[DFT-r2SCAN] Ca5MgZn4 (P4/mmm): ⟨ε2^inter⟩ (800–2500 nm) = 12
[DFT-r2SCAN] Co4InGe6 (I-42m): ⟨ε2^inter⟩ (800–2500 nm) = 22
[DFT-r2SCAN] La3Au2Sn2 (C2/m): ⟨ε2^inter⟩ (800–2500 nm) = 28
[DFT-r2SCAN] NdCoSi2 (Cmcm): ⟨ε2^inter⟩ (800–2500 nm) = 24
[DFT-r2SCAN] Ag8Zn2Ga (C2/m): ⟨ε2^inter⟩ (800–2500 nm) = 35
[DFT-r2SCAN] Sr2Ir2CuSi3 (Amm2): ⟨ε2^inter⟩ (800–2500 nm) = 23
[DFT-r2SCAN] Zr5Ge2As2 (Cmce): ⟨ε2^inter⟩ (800–2500 nm) = 38
[DFT-r2SCAN] Sc2Pd6B (R-3m): ⟨ε2^inter⟩ (800–2500 nm) = 24
[DFT-r2SCAN] NbNiSb (Pnma): ⟨ε2^inter⟩ (800–2500 nm) = 40
[DFT-r2SCAN] BaLaRuIn2 (P4/mmm): ⟨ε2^inter⟩ (800–2500 nm) = 13
[DFT-r2SCAN] YScNi2Si4 (Amm2): ⟨ε2^inter⟩ (800–2500 nm) = 22
[DFT-r2SCAN] Ti3Ta2B6 (Cmmm): ⟨ε2^inter⟩ (800–2500 nm) = 24
[DFT-r2SCAN] Ag6Sn (R-3m): ⟨ε2^inter⟩ (800–2500 nm) = 28
[DFT-r2SCAN] LaScPd4 (Cmcm): ⟨ε2^inter⟩ (800–2500 nm) = 31
[DFT-r2SCAN] YRuRh2B (P4/mmm): ⟨ε2^inter⟩ (800–2500 nm) = 25
[DFT-r2SCAN] TaSnSb (Fddd): ⟨ε2^inter⟩ (800–2500 nm) = 27
[DFT-r2SCAN] Ba2PdCuAl6 (R-3m): ⟨ε2^inter⟩ (800–2500 nm) = 31
[DFT-r2SCAN] Ca3Au2Zn (P4/mmm): ⟨ε2^inter⟩ (800–2500 nm) = 9.5
[r2SCAN+rVV10] Sc4SbTe4 (C2/m): ⟨ε2^inter⟩ (800–2500 nm) = 4.2
[r2SCAN+rVV10] Sr2BiSb2 (Immm): ⟨ε2^inter⟩ (800–2500 nm) = 7.6
[DFT-r2SCAN] Sr2MgNi3As4 (P-4m2): ⟨ε2^inter⟩ (800–2500 nm) = 26
[DFT-r2SCAN] Y2TiPt9 (P4/mmm): ⟨ε2^inter⟩ (800–2500 nm) = 23
[DFT-r2SCAN] Y6GaSi2 (Immm): ⟨ε2^inter⟩ (800–2500 nm) = 27
[DFT-r2SCAN] RhAs (Pnma): ⟨ε2^inter⟩ (800–2500 nm) = 27
[DFT-r2SCAN] Sc2MgMo (Pmmm): ⟨ε2^inter⟩ (800–2500 nm) = 39
[DFT-r2SCAN] LaNiAlN (P4/nmm): ⟨ε2^inter⟩ (800–2500 nm) = 11
[DFT-r2SCAN] Sc2HfP3 (C2/m): ⟨ε2^inter⟩ (800–2500 nm) = 6.1
[DFT-r2SCAN] Hf2NiGa3 (Cm): ⟨ε2^inter⟩ (800–2500 nm) = 34
[DFT-r2SCAN] TiV2Re3 (P4/mmm): ⟨ε2^inter⟩ (800–2500 nm) = 31
[DFT-r2SCAN] CaMg3Sn2 (C2/m): ⟨ε2^inter⟩ (800–2500 nm) = 20
[DFT-r2SCAN] HfZrSb (Pnma): ⟨ε2^inter⟩ (800–2500 nm) = 33
[DFT-r2SCAN] CaNi5In7 (Imm2): ⟨ε2^inter⟩ (800–2500 nm) = 44